First-principles data

When V_O near the a-HfO₂/a-InGaZn₄O₇ interface (5.5 Å from interface 1 in a-InGaZn₄O₇, coordinated by 1 In and 3 Zn) is calculated with TASK (remark: one site in one model; shallow levels aren't counted; a nearby site is lower; a lower state of another sort isn't counted; a lower structure may be missing), the energetically favored charge state with the Fermi level at the top of the valence band of amorphous InGaZn₄O₇ is 2 e and the stable charge state with the Fermi level at the conduction band minimum of a-InGaZn₄O₇ is 0.00 e.
When an O vacancy with added N near the interface of amorphous Al2O3 on amorphous InGaZn4O7 (0.2 Å into the amorphous InGaZn4O7 from interface 2) is calculated with HISS (remark: one site in one model; shallow levels aren't counted; includes a wider rearrangement of the stack), the energetically favored charge state with the Fermi level at the top of the valence band of amorphous InGaZn₄O₇ is 3 e and the stable charge state with the Fermi level at the conduction band minimum of a-InGaZn₄O₇ is -1 e.